First-principles data

Calculations on PtBaGe3 (#107) with r2SCAN yield a shear modulus μ of 46 GPa and a modulus of elasticity of 116 GPa.
Calculations on VCs3F6 (#87) with r2SCAN+rVV10 yield a shear modulus μ of 9 GPa and a modulus of elasticity of 24 GPa.
With r2SCAN, we obtain for AlCuSc (#63) a shear modulus μ of 67 GPa and a modulus of elasticity of 167 GPa.
With r2SCAN, we obtain for Ni2MnZr (#225) a shear modulus μ of 40 GPa and a modulus of elasticity of 110 GPa.
Calculations on MnVSrB6 (#44) with r2SCAN yield a shear modulus μ of 166 GPa and a modulus of elasticity of 381 GPa.
With r2SCAN+rVV10, we obtain for Be3SrO4 (#190) a shear modulus μ of 85 GPa and a modulus of elasticity of 215 GPa.
With r2SCAN, we obtain for AgRbCl2 (#205) a shear modulus μ of 3 GPa and a modulus of elasticity of 9 GPa.
With PBE, we obtain for Ga2CoHf6 (#189) a shear modulus μ of 60 GPa and a modulus of elasticity of 154 GPa.
In the lab, TaLiO3 (R3c) shows a shear modulus of 92.02 GPa (trigonal, 298 K, Hill average of measured adiabatic single-crystal elastic constants) and a Young's modulus of 200 GPa (approximate value). Calculations on ferroelectric TaLiO3 (#161) with r2SCAN yield a shear modulus μ of 92.7 GPa and a modulus of elasticity of 226 GPa.
With r2SCAN+rVV10, we obtain for VTl2RbO4 (#44) a shear modulus μ of 8 GPa and a modulus of elasticity of 22 GPa.
With r2SCAN, we obtain for PbInPd6 (#225) a shear modulus μ of 40 GPa and a modulus of elasticity of 110 GPa.
With r2SCAN, we obtain for CrAlF6 (#74) a shear modulus μ of 52 GPa and a modulus of elasticity of 126 GPa.